DFT results

Compound; Space group; System; Theory; Einstein wavenumber ν̃_E in the stiffest direction with the remaining atoms held fixed [cm^-1]
β-Ga2O3; C2/m; N on O's site, charge +1, at a 3-fold site of O, Cs symmetry, atom: the defect's N, with 1 O and 3 Ga as neighbours; RPBE at r²SCAN's lattice; 643